When CoMn(110) (space group Pm-3m) (CoMn termination above CoMn) is calculated with DFT-r2SCAN, the outward displacement of the outermost Mn atoms relative to the slab centre is -0.05 angstrom and the outward displacement of the outermost Co atoms relative to the slab centre is 0.07 angstrom. When Au₂InU(111) (space group Fm-3m) (half a layer of In termination above Au) is calculated with DFT-r2SCAN, the sphere-integrated magnetisation of the outermost uranium atoms is 2.52 Bohr magnetons. When the (152) surface of Cd3Zn2TeSe4 (space group Imm2) (ending in CdZn2TeSe3 over Cd2Se, from the bulk band edges) is calculated with r²SCAN+rVV10, the electron affinity is 4.7 eV. We ran r²SCAN with HSE06 band edges on Hᵢ in Ba₂F₆Zn (space group I4/mmm) and found that its (+/-) level relative to the valence band maximum is 4.50 eV and its (+/-) level's depth below the conduction band minimum is 2.83 eV. When V_Sr in brownmillerite-type In₂O₅Sr₂ (growth conditions most conducive to defect formation) is calculated with r²SCAN with HSE06 band edges (remark: further charges may be stable), the formation energy (charge -1, Fermi level at VBM) is 4.06 eV and the formation energy (charge -2, Fermi level at VBM) is 4.64 eV. When Li_Hg in Hg₂MgS₃ (space group Cmc2₁) is calculated with r²SCAN+rVV10 with HSE06 band edges (remark: further charges may be stable), the (+/-) level relative to the valence band maximum is 0.16 eV and the (+/-) level's depth below the conduction band minimum is 1.59 eV. When V_F in FHfKS₂ (space group P2₁/m) is calculated with DFT-HSE06 (remark: further charges may be stable), the (+/0) level relative to the valence band maximum is 2.67 eV and the (+/0) level's depth below the conduction band minimum is 0.08 eV. Experimentally, PbS (Fm-3m) has an ionisation energy of 5 eV (photoemission threshold). When the (131) surface of PbS (lead(II) sulfide) (space group Cmcm) (Pb termination above S, from the bulk band edges) is calculated with DFT-HSE06, the ionization potential (IP) is 5.1 eV. We ran r²SCAN+rVV10 on a random alloy of GeSe₁₋ₓTeₓ (x = 0.375) (space group Pnma) (remark: The semilocal gap was 0.10 eV narrower at other k-points than at the end members' valleys, so the gap is too wide by about that) and found that its average volume per atom is 26 Å3/atom. When O_N in C₁₇H₁₆N₂ (space group P-1) (2i site, fractional coordinates 0.17, 0.87, 0.19, in equilibrium with the competing phases the host would decompose into) is calculated with r²SCAN+rVV10 with HSE06 band edges, the formation energy (charge +1, Fermi level at VBM) is 0.06 eV, the formation energy (charge 0, Fermi level at VBM) is 0.98 eV and the formation energy (charge -1, Fermi level at VBM) is 4.30 eV. We ran DFT-HSE06 on the (001) surface of alpha-BaZn2As2 (space group Pnma) (ending in As over Zn, from the bulk band edges) and found that its electron affinity is 3.8 eV. When the (100) surface of Sn2Te5 (space group C2/m) (ending in SnTe over Te, from the bulk band edges) is calculated with r²SCAN+rVV10, the ionization potential (IP) is 4.5 eV. When the (Zn_Ga + Fe_Ga) complex in beta-gallium(III) oxide is calculated with PBE0, the association energy (Fe_Ga• + Zn_Ga• ⇌ (Fe_Ga–Zn_Ga)••, energy released on pairing) is 0.01 eV, the association energy (Fe_Ga× + Zn_Ga• ⇌ (Fe_Ga–Zn_Ga)•, energy released on pairing) is 0.32 eV, the association energy (Fe_Ga× + Zn_Ga× ⇌ (Fe_Ga–Zn_Ga)×, energy released on pairing) is 0.33 eV and the association energy (Fe_Ga× + Zn_Ga′ ⇌ (Fe_Ga–Zn_Ga)′, energy released on pairing) is 0.03 eV. We ran DFT-r2SCAN on the (Sn_Ga + Si_As) complex in GaAs (gallium(III) arsenide) and found that its lowest energy found relative to the nearest-neighbour configuration for defects 4.7 Å apart in charge state 0 is 0.27 eV. When Si interstitial migration in NiSi₂ (nickel disilicide) (space group Fm-3m) (path: the easiest) is calculated with r²SCAN on a learned potential's paths, the migration energy barrier is 0.62 eV. We ran DFT-r2SCAN on B₄O₁₂Sc₃Y(1-12) (space group P-1) (3 O termination above O, from the bulk band edges) and found that its electron affinity is 2.5 eV.